When LuLaB12 [Fm-3m] is calculated with r²SCAN (remark: doubtful: the cell and its end members may not have kept one structure), the E_mix (ref. LuB6 and LaB6, both Pm-3m) is 4.008 meV atom⁻¹.